A N substitutional on O (6-fold site) in tetragonal strontium gallium tantalate (Sr<sub>2</sub>GaTaO<sub>6</sub>) in I4/m (substituted fraction x = 1/24) was studied in r²SCAN, where its maximum site-projected spin moment equals 0.484 Bohr magnetons.
Within LDA, a neutral Se vacancy in MnSe in P-3m1 (36-atom cell) is found to have a total magnetic moment per cell of 0.000 Bohr magnetons and a maximum site-projected spin moment of 4.424 Bohr magnetons.
Within HSE06@PBE, a (1 0 0) slab of orthorhombic ordered CdS<sub>0.5</sub>Se<sub>0.5</sub> in Pmn2<sub>1</sub> (film 4.2 angstroms in thickness) is found to have a theoretical band gap E<sub>g</sub> of 3.16 eV.
A (1 1 0) slab of rutile iridium oxide (film 6.4 angstroms in thickness) was studied in PBE, where its work function equals 5.98 eV.
The (110) surface of FeCoNi2B2 in Fmm2 (3.6 Å film) was studied in PBE, where its work function equals 4.50 eV.
Within PBE, a two-dimensional structure of ordered GaTe<sub>0.5</sub>S<sub>0.5</sub> is found to have a mean distance to the closest neighbouring atom of 2.451 Å, a height difference Δz between the highest and lowest atoms of 5.268 Å, an a-axis lattice constant of 3.895 Å, a unit-cell parameter b of 6.673 Å, an average nearest-neighbor distance around S (CN = 3) of 2.399 Å and an average nearest-neighbor distance around Te (CN = 3) of 2.671 Å.
Within PBE, a (10-10) slab of hexagonal Na<sub>2</sub>Pt in P6<sub>3</sub>/mmc (film 8.5 angstroms in thickness) is found to have a work function of 2.21 eV.
Within SevenNet-0+D3(BJ) (machine-learned potential), a two-dimensional structure of rhombohedral MoSeTe in R3m (3 monolayers) is found to have a cleavage energy E<sub>cl</sub> of 0.58 J/m2.
Within RPBE, a (1 1 1) slab of cubic AgAl<sub>3</sub> in Pm-3m (film 4.7 angstroms in thickness) is found to have a theoretical band gap E<sub>g</sub> of 0.00 eV.
A neutral F vacancy (next to 1 Ni) in K2NiF4 in Fmmm (28-atom cell, from the pure elements) was studied in PBEsol, where its formation energy E<sub>f</sub> equals 4.68 eV.
The (100) surface of GaAl in Aem2 (18.3 Å film) was studied in LDA, where its E<sub>surf</sub> equals 0.93 J/m2.
A two-dimensional structure of monoclinic ordered Zr<sub>0.5</sub>Ti<sub>0.5</sub>Se<sub>1.5</sub>Te<sub>0.5</sub> in Pm (1 monolayer) was studied in LDA (remark: doubtful), where its work function equals 5.34 eV.
The (100) surface of CsNa2BO3 in Pmmn (14.7 Å film) was studied in PBE, where its electron affinity equals 2.04 eV.
Within r²SCAN+rVV10, a (10-11) slab of rhombohedral Co<sub>2</sub>CuNi<sub>2</sub> in R-3m (film 6.4 angstroms in thickness) is found to have a density of states within about 0.2 eV of the Fermi energy of 0.770 states/eV per atom, a spin polarization near E<sub>F</sub> of -60.64 % and a maximum site-projected spin moment of 2.060 Bohr magnetons.
Within HSE06@PBE, a (1 0 0) slab of t-hafnium oxide (film 3.6 angstroms in thickness) is found to have an ionization potential (IP) of 7.38 eV.
Within PBE, Ti substituting for V in VAl3O6 in R3 (1 in 4) is found to have a substitution energy of -1.64 eV.
ilmenite-type lithium metaarsenate was studied in RPBE+D3, where its theoretical max. energy gap near E<sub>F</sub> equals 4.064 eV and its theoretical HOMO-LUMO gap equals 4.064 eV.
monoclinic Co<sub>3</sub>FeNi<sub>3</sub>Pt in C2/m was studied in PBEsol, where its density ρ equals 11.22 g/cm^3, its mean distance to the closest neighbouring atom equals 2.505 Å, its a-axis lattice constant equals 7.111 Å, its unit-cell parameter b equals 7.057 Å, its c equals 5.028 Å and its β (conventional cell) equals 134.9 °.
A N substitutional on O in α-quartz silica (substituted fraction x = 1/18) was studied in mBJ, where its total magnetic moment per cell equals 1 Bohr magnetons and its maximum site-projected spin moment equals 0.610 Bohr magnetons.
The (110) surface of Li2PtSb in F-43m (13.5 Å film) was studied in PBEsol, where its density of states within about 0.2 eV of the Fermi energy equals 0.345 states/eV per atom.
A neutral Al vacancy (next to 6 Al and 6 Nb) in hexagonal AlCNbW in P-6m2 (32-atom supercell) was studied in r²SCAN, where its density of states within about 0.4 eV of the Fermi energy equals 0.442 states/eV per atom.
A Nb substitutional on Sn in monoclinic S<sub>2</sub>Se<sub>2</sub>SnTi in P2/m (substituted fraction x = 1/4) was studied in rev-vdW-DF2, where its density of states within about 0.4 eV of the Fermi energy equals 0.329 states/eV per atom.
A (10-10) slab of δ-AuSn in P6<sub>3</sub>/mmc (film 15.0 angstroms in thickness) was studied in PBE+D3(BJ), where its work function equals 4.19 eV.
A neutral Te vacancy (3-fold site) in rhombohedral Sb<sub>2</sub>SnTe<sub>4</sub> in R-3m (28-atom supercell) was studied in r²SCAN+rVV10, where its mean outward displacement of first-shell atoms from the defect site equals -0.097 Å and its maximum host-atom displacement equals 0.121 Å.